ordered CdS0.5Se0.5, 2D form | GGA-PBEsol (remark: doubtful) | VBM depth below vacuum 4.95 eV
CdMgCl4, sheet | PW91 | VBM depth below vacuum 8.01 eV
ordered In0.75Ga0.25Se, 2D form | LDA (remark: doubtful) | VBM depth below vacuum 6.11 eV
CuI, 2D form, ΔL/L0 = +3% along the in-plane direction orthogonal to a shortest lattice vector, other dimensions clamped | PBEsol+D3(BJ) | VBM depth below vacuum 4.63 eV